Simulation summary

Within GGA-PBEsol, a neutral Co vacancy (next to 8 Co and 4 Zn) in tetragonal Co3Zn (space group P4/mmm, #123) (32-atom simulation cell) is found to have a mean outward shift of the defect site's first shell of neighbours of -0.011 Å and a largest shift of a host atom of 0.032 Å.
a trigonal Ir2Rh(10-10) slab (space group P-3m1, #164) (t_film = 9.3 Å) was studied in HSE06 (remark: doubtful: it includes the strain energy of another functional's geometry), where its surface energy equals 3.07 J/m².
trigonal CoFe (space group P-3m1, #164) was studied in r²SCAN, where its lattice constant a equals 4.007 Å and its lattice constant c equals 9.826 Å.
Y2GaGe2 (space group C2/m) was studied in r²SCAN, where its density of states within about 0.4 eV of the Fermi level equals 0.435 states/eV per atom, its shear modulus (Hill average) equals 47.04 GPa, its Young's modulus (Hill average) equals 118.1 GPa, its Poisson's ratio (Hill average) equals 0.255, its longitudinal speed of sound in a polycrystal equals 4.857 km/s and its transverse speed of sound in a polycrystal equals 2.784 km/s.
A Cs dopant on a Na site (site 2 of 2) in rhombohedral Na2SrSnI6 (space group R3, #146) (on 1 of 6 sublattice sites) was studied in r²SCAN, where its mean distance from the doped site to its 6 nearest neighbours equals 3.854 Å and its change in volume per atom equals 3.981 %.
A Pb dopant on an In site in chalcopyrite AgInS2 (on 1 of 8 sublattice sites) was studied in PET-OMAD-S+D3(BJ) (machine-learned potential), where its substitution energy equals 1.35 eV.
A Mn dopant on a Mo site (next to 9 Ge) in monoclinic TaMo3Ge7Si (space group Pm, #6) (on 1 of 6 sublattice sites) was studied in HSE06 (remark: doubtful: the cell isn't fully relaxed), where its substitution energy equals 2.62 eV.
The (110) surface of MgPd2Sb (space group Fm-3m) (4.6 Å film) was studied in HSE03+SOC, where its work function equals 4.08 eV.
A neutral B vacancy (site 4 of 6) in monoclinic FeCoNiB3 (space group Cm, #8) (vs. pure elements, 36 atoms/cell) was studied in SevenNet-l3i5 (machine-learned potential), where its defect formation energy equals 0.75 eV.
A neutral O vacancy (site 2 of 2) in tetragonal Sr2AlNbO6 (space group I4/m, #87) (vs. pure elements, 40 atoms/cell) was studied in SevenNet-l3i5 (machine-learned potential) (remark: doubtful), where its defect formation energy equals 5.45 eV.
InSnBi (space group P3m1) was studied in r²SCAN, where its volume equals 30.9 Å³ per atom.
Within LDA, a trigonal Y3Co2(10-10) slab (space group P-3m1, #164) (t_film = 11.9 Å) (remark: doubtful: it includes the strain energy of another functional's geometry) is found to have a surface energy of 1.62 J/m².
A sheet of CrSiTe3 (space group R-3) (1 layer) was studied in rSCAN, where its ionization potential equals 5.21 eV.
trigonal SnPt4Se10 (space group P-3m1, #164) was studied in GFN1-xTB (tight binding), where its density of states within about 0.4 eV of the Fermi level equals 0.425 states/eV per atom.
a tetragonal Ag3In(100) slab (space group I4/mmm, #139) (t_film = 4.2 Å) was studied in PET-MAD-S 1.6 (machine-learned potential), where its surface energy equals 0.87 J/m².
Within GGA-PBEsol, a hexagonal Ti6CuGa2(10-10) slab (space group P-62m, #189) (t_film = 6.3 Å) is found to have a surface energy of 2.21 J/m².